Computed values

r2SCAN gives Cs3Ag2O4 (Cmcm) a Cs 5p orbital occupancy per atom of 5.9, a DOS-weighted average of E − E_VBM over occupied Cs 5p states of -8.66 eV, an Ag 4d orbital occupancy per atom of 9.3, a DOS-weighted average of E − E_VBM over occupied Ag 4d states of -4.52 eV, an O 2p orbital occupancy per atom of 5.1 and a DOS-weighted average of E − E_VBM over occupied O 2p states of -2.55 eV. r2SCAN predicts that FrEuF3 (Pm-3m) has a Eu 5d orbital occupancy per atom of 0.7, an occupied Eu 5d band centre relative to EF of -8.22 eV, a Eu 4f orbital occupancy per atom of 6.9, an occupied Eu 4f band centre relative to EF of -0.15 eV, a F 2p orbital occupancy per atom of 5.6 and an occupied F 2p band centre relative to EF of -7.49 eV. r2SCAN predicts that La2Pd4AlSn3 (P-4m2) has a La 5d orbital occupancy per atom of 2.0, an occupied La 5d band centre relative to EF of -2.10 eV, a La 4f orbital occupancy per atom of 0.1, an occupied La 4f band centre relative to EF of -1.71 eV, a Pd 4d orbital occupancy per atom of 9.3 and an occupied Pd 4d band centre relative to EF of -3.36 eV. r2SCAN gives Na₅AlO₄ (Pmmn) an Al 3p orbital occupancy per atom of 0.8, a DOS-weighted average of E − E_VBM over occupied Al 3p states of -2.04 eV, an O 2p orbital occupancy per atom of 5.3 and a DOS-weighted average of E − E_VBM over occupied O 2p states of -1.06 eV.